compound	functional	calculated band gap [eV]	experimental value
Nowotny–Juza LiZnAs	AM05	0.68	band gap = 1.5 eV (direct)